* Bi1 Sb1 Te3, neutral Te antisite on the Bi site (Te_Bi) in a sheet, 20-atom cell: GGA-PBEsol theoretical widest gap in the density of states around EF 0.262 eV, theoretical ε(lowest unoccupied) − ε(highest occupied) 0.000 eV
* (100)-oriented Ni1 Pt1 Si2 surface (Pmn2₁), 5.2 Å film: PET-OMat-S (machine-learned potential) specific surface energy 1.47 J/m^2
* Ge4 Si1 Sn1 (P3m1), P-for-Sn substitution (P_Sn), 1 in 4: GGA-PBEsol (remark: doubtful) substitution energy 0.15 eV
* ordered CsBr₀.₅I₀.₅ (P4/mmm): PET-OMat-S (machine-learned potential) average volume per atom 46.7 Å^3/atom
* Ba3 O12 Sr1 Zr4 (Pm): SevenNet-l3i5 (machine-learned potential) polycrystalline shear modulus in the Voigt-Reuss-Hill approximation 77.51 GPa, VRH Young's modulus 196.8 GPa, largest normal-mode wavenumber at the simulation cell's Brillouin-zone center 776.5 cm-1, excess enthalpy over a mechanical mixture of Pnma SrZrO₃ and Pnma BaZrO₃ 9.028 meV/atom, Voigt-Reuss-Hill Poisson ratio ν_VRH 0.269, longitudinal sound velocity vl (polycrystalline) 6.512 km s⁻¹
* (110)-oriented Pb1 S2 Sn1 surface (P4/mmm), 11.8 Å film: LAK EA 2.87 eV
* Mg2Pb2SSe3 (P1), neutral S vacancy (next to 3 Mg and 3 Pb), 32-atom cell, from the pure elements: GGA-PBEsol defect formation enthalpy ΔHf 2.62 eV
* (010)-oriented C2 Co1 Y1 surface (Amm2), 11.3 Å film: GGA-PBE average nearest-neighbor distance 1.805 angstrom, film thickness (nucleus to nucleus) 10.19 angstrom, minimum interatomic distance 1.334 angstrom